Simulation summary

[r2SCAN-D4//ωB97X-D3(BJ)] reactant complex for gas-phase oxidative addition of SiH₂Cl₂ to Rh(CH₂CHCH₂)(CO) to give RhH(CH₂CHCH₂)(SiHCl₂)(CO), in the singlet electronic state (remark: not checked against measurements): enthalpy at 298 K relative to the separated reactants = -118.0 kJ/mol
[DFT (r2SCAN)] nickel monosilicide (space group Pnma), suspended 1.26 nm diameter [001]-oriented nanowire, longitudinal transport at 300 K, one 58-atom Ni₂₉Si₂₉ unit per period (remark: not checked against measurements; partly reconstructed from the ideal cut): ballistic conductance (Fermi level shifted by -0.2 eV) = 4.02 G₀, ballistic conductance (Fermi level shifted by -0.1 eV) = 4.50 G₀, ballistic conductance (Fermi level shifted by +0.1 eV) = 5.55 G₀, ballistic conductance (Fermi level shifted by +0.2 eV) = 4.94 G₀
[transition-state theory on RPBE with r2SCAN+rVV10's prefactor] single Ru adatom at a close-packed step on vicinal Ir(100) (remark: the same calculation in r2SCAN+rVV10 missed its lab check on barriers; functionals disagree on its spin): rate per path of hopping along the step's foot (25 °C) = 0.00059 s⁻¹, rate per path of hopping along the step's foot (100 °C) = 0.98 s⁻¹, rate per path of hopping along the step's foot (250 °C) = 4600 s⁻¹, rate per path of hopping along the step's foot (400 °C) = 500000 s⁻¹
[r2SCAN+rVV10//PBE0-D3(BJ)] gas-phase reaction Al(N(CH3)2)2(dmap) → AlH(N(CH3)2)(dmap) + CH3NCH2, dmap: 1-dimethylamino-2-propoxide (remark: the same calculation in ωB97M-V missed its lab check on main-group barriers): activation enthalpy at 298 K (one step) = 197.7 kJ/mol
[scalar-relativistic CCSD(T)] Ne–Tl pair (neutral atoms, isolated), lowest-energy state found, zero impact parameter, as a function of c.m. collision energy (remark: not checked against measurements): distance of closest approach (at 300 eV) = 0.766 Å, distance of closest approach (at 1000 eV) = 0.538 Å, distance of closest approach (at 3000 eV) = 0.3665 Å
[DD-r2SCAN] HfZrO4 (space group Pc), Cu on Hf's site, net spin 3 μB at charge 0 and 2 μB at charge -1 (remark: the same atoms are lower as another defect; the spin is unsure; the host also self-traps holes; such values missed their lab check): vertical emission energy if radiative (hole capture at charge -1) = 0.25 eV, vertical photoionization energy (hole release from charge 0) = 2.72 eV
[DFT (r2SCAN)] amorphous In-Ga-Zn oxide (In:Ga:Zn = 1:4:1), O atom (bonded to 3 Ga; 3.67 Å from the defect) at interstitial H (charge -1; as a hydroxyl; nearest metals Ga at 2.4 Å, Ga at 2.4 Å, Ga at 2.4 Å, Ga at 2.5 Å and Ga at 2.8 Å) (remark: not checked against measurements; a learned potential made the glass; it may ionize in a larger cell; metals trap two of the electrons, and in HSE06 such forms are almost never as stable as charge +1; without the cell's charged background, about 0.2 eV higher per unit of positive charge; with the core hole its sign may differ): initial-state O 1s binding-energy shift (relative to its element's mean in the defect-free film) = 0.26 eV, initial-state O 1s binding-energy shift (relative to the same atom without the defect) = 0.15 eV
[ωB97M-V//PBE0-D3(BJ)] gas-phase reaction BMe2(NHtBu) → BMe2(NH2) + Me2C=CH2 (remark: not checked against measurements): reaction enthalpy at 298 K = 56.4 kJ/mol, Gibbs energy of reaction at 298 K and 1 bar = 4 kJ/mol, Gibbs energy of reaction at 500 K and 1 bar = -31 kJ/mol, Gibbs energy of reaction at 700 K and 1 bar = -67 kJ/mol